Calculated properties

## RhAl3 in No. 187
PET-OMAD-S (machine-learned potential) results
volume: 15.2 Å³/atom

## wurtzite ZnO in No. 186
PBEsol on HSE06 bands + SOC results
electron mobility at 300 K (mean over directions): 316.3 cm²/(V s)
electron mobility at 300 K (in the basal plane): 340.7 cm²/(V s)
electron mobility at 300 K (along c): 267.5 cm²/(V s)
electron mobility at 300 K (in the strained plane, on average): 340.7 cm²/(V s)
electron mobility at 300 K (normal to the strained plane): 267.5 cm²/(V s)
measured: electron mobility 200 cm²/(V s) (zincite, lattice mobility), electron mobility 150 cm²/(V s) (hexagonal, single crystal, 9.3e+16 carriers per cm³, in the basal plane, Hall mobility, hydrothermal, n-type), electron mobility 167 cm²/(V s) (hexagonal, single crystal, 9.3e+16 carriers per cm³, along c, Hall mobility, hydrothermal, n-type)